Calculated properties

Within one-shot HSE06 on r2SCAN+rVV10 orbitals and geometries, a vacuum-separated Hf0.5Zr0.5O2 (010) slab containing 6 cation planes and constructed from the non-centrosymmetric orthorhombic structure (space group Pca2_1) (polar c axis, layer-by-layer Hf/Zr ordering, no adsorbates) (remark: not checked against measurements; it may have no barrier to the lower form; only metastable) is found to have a surface energy per unit area (mean of both faces) of 1.83 J/m^2 and an energy difference E − Em (m: bulk monoclinic P21/c phase) of 572.6 meV per cation.
Within RPBE on rescaled r2SCAN geometries, a pair of substitutional ruthenium (replacing molybdenum) and interstitial hydrogen atoms in cubic Mo (Im-3m, No. 229) (supercell of 108 sites, pair distance 1.75 Å, 2 shared host neighbours, H with 3 neighbouring Mo) (remark: not checked against measurements) is found to have an E_bind (> 0 attractive, < 0 repulsive) of 0.113 eV.
Within HSE06 on r2SCAN geometries, an O atom (bonded to 4 In; 3.91 Å from the defect) at interstitial H (charge -1; as H on metal; nearest metals In at 1.9 Å, In at 2.0 Å, Zn at 2.3 Å, Zn at 2.8 Å and In at 3.2 Å) in amorphous 3:1:2 indium-gallium-zinc oxide (remark: such values missed their lab check; a learned potential made the glass; usually not the lowest form at this charge) is found to have a ¹⁷O quadrupole coupling constant (C_Q) of 4.67 MHz.
A S-on-O substitution (S_O) in beta-Ga2O3 (C2/m, No. 12) (charge +1, spin 1/2, on the O site with 3 Ga at a mean 1.91 Å, about C1 symmetry, nucleus: O with 3 Ga at 1.85 to 1.92 Å, 3.24 Å from the atom with the most spin) was studied in PBEsol on HSE06 geometries (remark: this charge is never the stable one), where its isotropic hyperfine parameter a for ¹⁷O equals -8.69 MHz, its ¹⁷O anisotropic HFCC A_aniso (A∥ = A_iso + 2A_aniso) equals -5.40 MHz, its ¹⁷O NQCC equals 6.72 MHz and its ∫(ρ↑ − ρ↓) dV over the atom's Voronoi cell equals 0.035 electrons.
Within ωB97M-V//ωB97X-D3(BJ), the gas-phase reaction Hf(OH)Cl3 + H2O → Hf(OH)2Cl2 + HCl (remark: this method missed its lab check on activation energies; the saddle lies below the separated products) is found to have a ΔH‡ (298 K, singlet path, vs. separated reactants) of 14.3 kJ/mol.
The mean spectrum of 8 random O atoms in amorphous 2:3:1 indium-gallium-zinc oxide (pristine, quenched model 7, 1 eV broadening, energies calibrated against the measured ZnO peak) was studied in LAK with a full core hole on r2SCAN geometries (remark: not checked against measurements; a learned potential made the glass), where its O K-edge XAS peak cross-section (1st of 2 peaks) equals 0.96 Mb and its cross section at the 2nd of 2 maxima in the O K-edge NEXAFS equals 0.87 Mb.
Within HSE06 ΔSCF on r2SCAN+rVV10 geometries, a surface O atom (bonded to H and 2 La, and to Al of the adsorbate; donating an H bond to O; 0.1 Å above the adsorbate-free surface's top heavy atom) beside the adsorbed product of the step O-AlMe(OiPr)* + H2O → O-Al(OH)(OiPr)* + CH4 (earlier: AlMe2(OiPr) monomer binds at O-H and loses Me as CH4) on hydroxylated hexagonal La2O3(0001), with 10.0 OH per nm² (coverage 0.83 per nm²) (remark: its lab check passed, but had no case like this; one of several forms of this termination; the surface is metastable, as it has a lower form; the product may have lower forms; a little less sure, as it converged slowly) is found to have an O 1s core-level binding energy (CLBE, from the surface's pre-adsorption vacuum level, aligned to one measured peak) of 535.26 eV.
a ferroelectric Pca2_1 Hf0.5Zr0.5O2(001) film sandwiched between Mo(110) electrodes under short-circuit conditions (8 cation planes thick, ordered alloy, bcc Mo strained to fit the film, abrupt single-domain model, polarization counted from cubic fluorite, with Hf in place of all the outermost cations at its top interface, polarized toward the top interface) was studied in TASK on r2SCAN+rVV10 geometries (remark: not checked against measurements), where its change in the top electron barrier on going from the stoichiometric to the off-stoichiometric interface equals 0.03 eV.
Within optB88-vdW//rev-vdW-DF2, the reaction AlH(CH3)2* → Al(CH3)2* + H* on Al-terminated RuAl(100) precovered with 16.7 O per nm² (1.07 nm² cell) (remark: the same calculation in rev-vdW-DF2 missed its lab check on clean surfaces' barriers; the surface itself rearranges; the layer rearranges into a lower form than its reference; an adsorbed state may be short-lived; the layer has a lower arrangement that the search missed; only an estimate, as no saddle converged) is found to have a reverse reaction barrier with respect to separately adsorbed products of 1.78 eV.
The C-F pair (C_O–F_O) in orthorhombic HfO2 (Pca2_1, No. 29) (charge state +2, total spin 1/2, O sites with CN = 3 (avg. O–Hf 2.10 Å) and CN = 3 (avg. 2.10 Å), point group ≈ C1) was studied in DD-PBE0 on HSE06 geometries (remark: the electron may be partly the host's own), where its total spin population on the C atoms equals 0.62 electrons, its total spin population on the F atoms equals 0.02 electrons, its total spin population on the Hf atoms equals 0.13 electrons and its total spin population on the O atoms equals 0.23 electrons.
Within rev-vdW-DF2//r2SCAN+rVV10, the reaction Y-O-H* + SiH3(NiPr2) → Y-O-SiH3* + HNiPr2 (next cycle's ligand exchange; following O-H* + YCp3 → O-Y(C5H5)2* + CpH and then O-Y(C5H5)2* + H2O → O-Y(C5H5)(OH)* + CpH and then O-Y(C5H5)(OH)* + H2O → O-Y(OH)2* + CpH; the grafted Y is bonded to three O and one OH of the surface) on α-cristobalite SiO2(101) with 4.9 single silanols per nm² (1.63 nm² cell) (remark: r2SCAN+rVV10 missed its lab check on barriers; a barrierless path may exist; a surface group had already gained or lost an atom, unlike in the equation; the reference surface relaxed to a lower form; the starting fragment isn't quite the equation's) is found to have a barrier height ΔE‡ referenced to the adsorbed reactant state of 0.49 eV, an ETS relative to the separated reactants of -0.22 eV, a ΔE‡_rev (adsorbed products → TS) of 1.03 eV and an overall activation energy (maximum energy increase from any state to any later state, including desorption) of 0.49 eV.
(La, P)-codoped t-HfO2 (P42/nmc) with dopants on 3.12% and 3.12% of cation sites, respectively (0 GPa, Hf30LaPO64 quasirandom supercell, single configuration) was studied in r²SCAN (remark: not checked against measurements; the tetragonal cell is distorted, and is tetragonal only on average), where its smallest of the three pseudocubic lattice parameters equals 5.083 Å, its intermediate pseudocubic lattice parameter equals 5.088 Å and its pseudocubic long-axis length equals 5.221 Å.
(10-10) cleavage through a layer of substitutional Fe on Al sites in hexagonal AlN (P6_3mc, No. 186) (WZ structure, 1 Fe per 4 primitive 2D cells (1.62 per nm²), cell charge q = 0, cut where the layer spacing is 1.79 Å, Al and N outermost on each face, Fe on the cleaved face after relaxation) was studied in r²SCAN (remark: may depend on the slab's thickness; may be a surface state), where its vacuum-referenced binding energy of the highest occupied state of the Fe-bearing face equals 5.01 eV.
Within HISS, (V_O + Cl) near the interface of polar-oriented GaN with overlying SiO2 (0.7 Å deep in a-SiO2 on Ga-face GaN (0001), interface 1) (remark: one site in one model; not checked against measurements) is found to have a reaction energy ΔE of passivation by atom exchange with Cl2 molecules, for a Fermi level in the middle of the GaN band gap (ΔE < 0 if exothermic) of -2.92 eV and a passivation reaction energy (negative if exothermic) from HCl, releasing 1/2 H2, Fermi level at mid-gap of GaN of -1.90 eV.
Within rev-vdW-DF2//r2SCAN+rVV10, the reaction Al(DME)* + 3 F* → AlF3(DME)(g) (DME = 1,2-dimethoxyethane) at the added Al atom (originally bonded to 5 F) on α-AlF3(01-12) with an added AlF3 monomer (A = 1.92 nm² per surface cell) (remark: not checked against measurements; a state may be metastable) is found to have a desorption energy of the volatile etch product of 3.29 eV.
Within rev-vdW-DF2 on r2SCAN+rVV10 geometries, the reaction C=C + NH3 → C(NH2)-CH of one molecule with one C=C bond in amorphous hydrogenated carbon (a-C:H) containing 36 at.% hydrogen (C96H54 model) (at one 1.35 Å bond picked for a low transition state and for a low product, with the attacked C bonded to 1 H and 2 C, and the double bond's other C to 1 H and 2 C at angles of 118° and 126° to the bond) (remark: not checked against measurements; the glass is a bond-switching model) is found to have an encounter complex energy relative to the infinitely separated molecule and glass of -0.39 eV.
Within optB88-vdW//rev-vdW-DF2, the reaction Al(C2H5)3* → Al(C2H5)2* + C2H5* on Al-terminated γ-TiAl(110) precovered with 8.8 CH3 per nm² (lateral cell area: 1.37 nm²) (remark: the same calculation in rev-vdW-DF2 missed its lab check on clean surfaces' barriers; the layer has a lower arrangement that the search missed; the surface itself rearranges; the search may have missed a lower arrangement of the layer; may include a further rebuilding of the surface; the layer is metastable; it binds differently on the clean surface) is found to have a ΔΔE_TS (covered − clean, each vs. gas phase) of 1.92 eV.
Os diffusion by exchange with a vacancy in cubic Ta (Im-3m, No. 229) (substitutional on the Ta site, paired with V_Ta) was studied in r²SCAN, where its Bader charge on Os at the saddle point equals -1.59 e, its Os magnetic moment at the saddle point equals 0 μ_B, its transition-state relaxation volume equals -11.2 Å³ and its nearest osmium-tantalum distance at the transition state equals 2.72 Å.
Mg at the Σ13 (31-40)[0001] symmetric tilt grain boundary in hcp Ru (one solute atom per 0.83 nm²) was studied in r²SCAN (remark: not checked against measurements; the host has moments that may be an artifact), where its solute segregation energy at the as-cleaved fracture surface, no redistribution to more stable sites, relative to a substitutional site in bulk Ru (negative means attraction to the surface) equals -2.06 eV.
Within DD-PBE0 on HSE06 geometries, Cd on Si's site in zinc-blende SiGe (F-43m) (an ordered alloy, charge -1, spin 1/2, about Cs symmetry, nucleus: Si with 4 Ge at 2.38 to 2.41 Å, 6.24 Å from the atom with the most spin) (remark: sensitive to the k-mesh) is found to have a ∫(ρ↑ − ρ↓) dV over the atom's Voronoi cell of 0.020 electrons.
Within PBEsol, the band of the Si-N stretch of NH2 bonded to Hf and Si (mixed with the Si-N stretch of NH bonded to Hf and Si; symmetric Si-N stretch of N bonded to Hf and two Si; the higher in wavenumber of 2 such; 2 modes per cell) at the reacting site after the step N-H* + N-HfCl3* → (N)2HfCl2* + HCl (earlier: HfCl4 binds at N-H and loses Cl as HCl) on (0001) surface of β-Si3N4 bearing 6.0 NH2 and 6.0 NH per square nanometer (A_cell = 1.5 nm²) (remark: such values missed their lab check in r2SCAN+rVV10; another conformer than in r2SCAN+rVV10; the product may have lower forms) is found to have a harmonic freq. (intensity-weighted avg.) of 798 1/cm.
Within PBEsol on HSE06 geometries, P on Ge's site next to a vacancy of Ge in diamond-cubic Ge (Fd-3m) (at the measured lattice, charge -2, spin 1/2, about Cs symmetry, nucleus: Ge with 4 Ge at 2.45 to 2.46 Å, 4.32 Å from the atom with the most spin, mean of 2 alike) (remark: probably depends on the cell's size; sensitive to the k-mesh; the isotropic part lacks core polarization) is found to have a ⁷³Ge isotropic HF parameter a of -3.82 MHz and an anisotropic ⁷³Ge hyperfine coupling constant b (A∥ = a + 2b) of -0.90 MHz.
Within ωB97M-V//ωB97X-D3(BJ), gaseous Rh(acac)Cl2 (acac: acetylacetonate) is found to have a GS spin multiplicity of 3.
Within r2SCAN+rVV10, a surface Ir atom (bonded to O and 9 Ir, and to Co of the adsorbate; 1.1 Å below the adsorbate-free surface's top heavy atom) beside intact adsorbed Co(CO)3(NO) on Ir(111)-(2×2) with 0.25 ML of O in fcc sites (adsorbed at an areal density of 0.98/nm²) (remark: partly dissociated, with a bond stretched by over 18%; at best metastable, as a reacted form is lower) is found to have an Ir-O bond distance of 2.05 Å, an Ir-Ir bond length (min) of 2.61 Å, a maximum Ir–Ir bond length of 2.84 Å and an Ir(surface)-Co(adsorbate) bond distance of 2.59 Å.
Within harmonic transition-state theory on r2SCAN+rVV10//rev-vdW-DF2, the reaction Cu(Me-amd)* → Cu(CH3NC(CH3)NCH2)* + H* on Al/Cu-terminated η2-CuAl(001) (axes b < c < a) (Me-amd: N,N'-dimethylacetamidinate) (remark: the same calculation in rev-vdW-DF2 missed its lab check on barriers; the barrier may be too low, as DFT didn't follow the whole path) is found to have a base-10 logarithm of the forward reaction rate constant in s⁻¹ at 200 °C of -2.7, a base-10 logarithm of the forward reaction rate constant in s⁻¹ at 300 °C of 0.0, a base-10 logarithm of the forward reaction rate constant in s⁻¹ at 400 °C of 2.0, a lg(k_rev/s⁻¹) at 300 °C, site-normalised, unit coverages of 0.5 and a log10 of the reactive sticking coefficient at 300 °C of 0.0.
Within r2SCAN+rVV10, polar orthorhombic (Pca21) Hf0.5Zr0.5O2 with Ba on 6.25% of the cation sites and compensating vacancies on 3.12% of the O sites ((001) thin film under 0% biaxial strain, one quasirandom Hf15Zr15Ba2O62 supercell) is found to have a Born effective charge Z* of Ba (average) of 2.85 e, a Born effective charge Z* of Hf (average) of 5.21 e, a Born effective charge Z* of Zr (average) of 5.27 e and a Born effective charge Z* of O (average) of -2.63 e.
The reaction Ge2H6(g) → Ge2H5* + H* (dissociative adsorption) at two top atoms that face each other across a trough (bare Si and bare Si) on otherwise hydrogen-terminated Si(110) surface (lateral cell area of 1.25 nm²) was studied in r2SCAN+rVV10, where its zero-point energy correction to the activation energy from the adsorbed state equals -0.02 eV, its ΔZPE of the transition state relative to the separated reactants equals -0.01 eV, its ΔE_ZPE of adsorption, prior to reaction equals 0.02 eV and its zero-point vibrational energy (ZPVE) correction to the reaction energy of the product relative to the separated reactants equals 0.05 eV.
Si3H8 adsorbate on RuSi(110) in the CsCl structure, terminated by both Ru and Si, carrying 7.2 preadsorbed Cl per nm² (lateral cell area: 0.97 nm²) was studied in rev-vdW-DF2 (remark: the surface itself rearranges; the layer rearranges into a higher form than its reference, and a lower one may exist; it may split as it lands), where its net adsorbate charge (Bader partitioning of the electron density) equals 0.42 e, its ΔWF on adsorption equals -0.63 eV and its wavenumber of the stiffest harmonic adsorbate mode equals 2181 1/cm.
nitrogen substituting for oxygen together with added hydrogen near the amorphous Al2O3/amorphous InGa3Zn2O8 interface (at a depth of 6.3 Å in amorphous InGa3Zn2O8 from interface 1) was studied in HSE06 (remark: one site in one model), where its net spin moment, q = +3 equals 1 μ_B and its Hirshfeld spin population of the most spin-polarized atom, N, charge state +3 equals 0.61 μ_B.
An O atom (bonded to 1 In and 2 Zn; 3.52 Å from the defect) at an O vacancy holding two H (charge 0; as two H on metals; the missing O was bonded to 2 In, 1 Ga and 1 Zn; nearest metals In at 2.0 Å, Ga at 2.3 Å, Zn at 2.6 Å, In at 2.6 Å and Zn at 3.5 Å) in amorphous InGaZnO4 of low density (4.75 g/cm³) was studied in r²SCAN (remark: not checked against measurements; a learned potential made the glass; includes a lasting rearrangement of the glass; with the core hole its sign may differ), where its initial-state O 1s binding energy relative to the average for oxygen in the defect-free film equals 0.05 eV and its ΔEB(O 1s, initial state) with respect to the same site in the defect-free cell equals 0.01 eV.
Within rev-vdW-DF2, the bimolecular surface step from Al(CH3CH(CH2)CH3)2* + NiCl2* to Al(CH3CH(CH2)CH3)2Cl* + NiCl* on NiAl(100) terminated by Al atoms is found to have a nickel-chlorine distance in the activated complex (bond being broken) of 3.90 Å, an Al-Cl separation at the saddle point for the nascent bond of 3.45 Å, a ν‡ (magnitude of the imaginary frequency, fixed slab) of 30 1/cm and a ΔZPE‡ (forward) of 0.00 eV.
Within HSE06, vanadium (V, which isn't a vacancy) on Si's site next to interstitial H in 4H-SiC (P63mc) (4H polytype, charge -2, spin 1, on the quasi-cubic site of Si, about Cs symmetry, nucleus: Si with 4 C at 1.83 to 1.93 Å and 1 H at 1.87 Å, 2.94 Å from the atom with the most spin, mean of 2 alike) is found to have a ∫(ρ↑ − ρ↓) dV over the atom's Voronoi cell of 0.010 electrons, an atomic s spin population ρs (PAW sphere) of 0.004 electrons, a PAW-sphere p spin population of the atom of 0.003 electrons and an atomic d spin population ρd (PAW sphere) of 0.001 electrons.